{"compound": "oxidation of the SiGe model compound Si(GeH3)F2–H at the Si–H bond with HO2⁻ in aqueous solution", "system": "microsolvated by 3 additional H2O, c(etchant) = 1 mol/L, oxidation in multiple steps", "method": "ωB97M-V/C-PCM//B3LYP-D4", "remark": "this method missed its lab check", "ΔG_RC relative to isolated reactants (T = 25 °C) [kJ/mol]": 12.3, "ΔG_IM relative to the sum of the isolated reactants (adduct intermediate, T = 25 °C) [kJ/mol]": -60.8, "G_rel of the product complex (25 °C, reference: infinitely separated reactants) [kJ/mol]": -509.5}
{"compound": "HfCl4 adsorbed on fluorinated hexagonal La2O3(0001), with 15.0 F per nm²", "system": "molecularly adsorbed at 0.83 per nm²", "method": "r²SCAN+rVV10", "remark": "one of several forms of this termination; the surface is metastable, as it has a lower form; a bond of the surface opens", "d_min(Cl_ads-La_surf) [angstrom]": 3.07, "d_min(Hf_ads-F_surf) [angstrom]": 1.99, "largest-magnitude change in Hf-Cl bond length on adsorption (signed) [angstrom]": 0.229}
{"compound": "O vacancy in the vicinity of the a-InGa3Zn2O8/a-Al2O3 interface", "system": "2.3 Å into the amorphous InGa3Zn2O8 from interface 2, total charge +2, reaction: H in the O vacancy + H on a nearby anion → the vacancy + H2", "method": "HSE06 + transition-state theory with a kT/h prefactor", "remark": "one path at one site in one model; the H2 is bound to the site; may include a change elsewhere in the stack; more than one step, with one saddle converged; the reactants have a lower arrangement; not checked against measurements", "common logarithm of the forward rate coefficient in s⁻¹, with zero-point correction, at 125 °C": -4.7, "common logarithm of the forward rate coefficient in s⁻¹, with zero-point correction, at 400 °C": 2.7}
{"compound": "additional iridium atom in the amorphous Ti38B25N37 matrix", "system": "largest-void insertion with ionic relaxation, mean of the per-site values", "method": "r2SCAN", "remark": "a learned potential made the glass", "Bader charge of Ir at its equilibrium site [e]": -0.76, "Ir Bader volume at the local minimum [Å3]": 19.7, "Ir magmom, relaxed site [Bohr magnetons]": 0.0, "minimum interatomic distance to Ir at its resting site [angstrom]": 2.09}
{"compound": "the aqueous cleavage of the Si-Ge bond of SiH2(GeH3)-GeH3 (a cluster model of SiGe) by HO2⁻ (keeping its O-O bond)", "system": "3 further explicit waters, etchant at 1 mol/L, associative path", "method": "LC-ωPBE-D3(BJ)/SMD//B3LYP-D4", "remark": "this method missed its lab check; no saddle was found, so a constrained structure stands in for it", "ΔG(isolated reactants → transition state 2) for cleavage of the Si–Ge bond at 25 °C [kJ/mol]": 61.0}
{"compound": "wurtzite AlN", "system": "antisite aluminum on the nitrogen sublattice, charge +3, spin 1/2, about C1 symmetry, nucleus: Al with 4 N at 1.84 to 1.90 Å, 4.57 Å from the atom with the most spin", "method": "HSE06", "remark": "this charge is never the stable one; the isotropic part lacks core polarization", "isotropic ²⁷Al HFCC [MHz]": 16.9, "axial hyperfine coupling constant b of ²⁷Al with A∥ = a + 2b [MHz]": 1.41}
{"compound": "a free-standing (001) film of 6 cation layers cut from polar orthorhombic (Pca21) Hf0.5Zr0.5O2", "system": "polar axis c, Hf and Zr in alternate planes, with 2 HCl taken up on each face per 26 Å² cell, faces named by its polarization as cut", "method": "PBEsol on r²SCAN+rVV10 geometries", "remark": "not checked against measurements", "E_rel of the parent crystal (reference: bulk monoclinic P21/c) [meV per cation]": 55.8}
{"compound": "gas-phase reaction Zn(NHMe)2 → Zn(NHMe) + NHMe", "method": "CCSD(T)//PBE0-D3(BJ)", "remark": "not checked against measurements", "BDE_298 [kJ/mol]": 333.2}
{"compound": "Y2Rh3Ge", "space_group": "R-3m", "system": "r2SCAN structure", "method": "HSE06", "specific Sharvin conductance, (0001) plane [×10¹⁵ S/m²]": 0.743, "specific Sharvin conductance, (10-10) plane [×10¹⁵ S/m²]": 0.425, "specific Sharvin conductance, (11-20) plane [×10¹⁵ S/m²]": 0.413, "specific Sharvin conductance, (10-11) plane [×10¹⁵ S/m²]": 0.483}
{"compound": "O_i defect in amorphous In-Zn oxide, cation ratio In:Zn = 2:1", "system": "site mean", "method": "HSE06 (relaxed in HSE06)", "remark": "a learned potential made the glass; not checked against measurements, and a related check on crystals missed; the RPA puts such levels lower in energy", "(0/2-) thermodynamic transition level below the conduction band edge [eV]": 0.59}
{"compound": "In-Ga-Zn oxide (amorphous, 10:1:1 metal atomic ratio)", "system": "Ga atom (bonded to 5 O; 3.98 Å from the defect) at an O vacancy (charge 0; the missing O was bonded to 3 In; nearest metals In at 1.3 Å, In at 1.9 Å, In at 2.5 Å, In at 3.6 Å and In at 3.6 Å)", "method": "LAK on r²SCAN geometries", "remark": "such values missed their lab check; a learned potential made the glass; includes a lasting rearrangement of the glass; the sign means little, as η is near 1", "nuclear quadrupole coupling constant C_Q of ⁷¹Ga [MHz]": -12.9}
{"compound": "trimethyl(pyrrolidino)silane adsorbed on bare W(110)", "system": "molecularly adsorbed at 0.88 per nm²", "method": "r²SCAN+rVV10", "d_min(N_ads-W_surf) [angstrom]": 2.48, "largest-magnitude change in Si-N bond length on adsorption (signed) [angstrom]": 0.098, "largest-magnitude change in C-N bond length on adsorption (signed) [angstrom]": 0.048, "largest change in C-C bond length on adsorption [angstrom]": -0.014}
{"compound": "gallium zinc oxide (amorphous, 1 Ga per 1 Zn)", "system": "O atom (bonded to 3 Ga at 1.86 to 1.93 Å), pristine, quenched model 2", "method": "r2SCAN", "remark": "such values missed their lab check; a learned potential made the glass", "¹⁷O quadrupole coupling C_Q (eQV_zz/h) [MHz]": 5.27, "electric-field-gradient (EFG) asymmetry η": 0.18}
{"compound": "one Na atom on free-standing monolayer 1H-WSe2 with a vacancy of one W and all its six Se neighbours", "method": "rev-vdW-DF2 on r²SCAN+rVV10 geometries", "remark": "the same calculation in r2SCAN+rVV10 missed its lab check; the empty opening is metastable", "adsorption energy at the most stable site, relative to the isolated atom (positive = bound) [eV]": 2.95, "saddle-point energy for passing through, measured from the free-atom limit [eV]": -2.70, "energy at the most stable site relative to an adatom on the pristine sheet [eV]": -2.43, "E_TS for penetration vs. adatom on the pristine sheet [eV]": -2.18}
{"compound": "dissociation step *CCCCC → *CCCC + *C on the (321) facet of Mo", "method": "r²SCAN+rVV10//rev-vdW-DF2", "remark": "not checked against measurements", "energy of reaction with all species adsorbed separately [eV]": -0.02}
{"compound": "aqueous-phase Si–N bond cleavage by H2O, aided by F⁻, in the SiN_x model cluster Si(NH2)3-NH2", "system": "plus 3 explicit H2O, etchant conc. 1 M, proceeding associatively", "method": "DLPNO-CCSD(T)/CBS//B3LYP-D4 plus ωB97M-V/SMD solvation", "remark": "this method missed its lab check; the change with temperature is unreliable; ωB97M-V's Si-N barriers are far below those from measured etch rates", "log10 of the reaction rate per bond in 1/s from the Eyring equation at 80 °C with 1 M etchant": -3.9}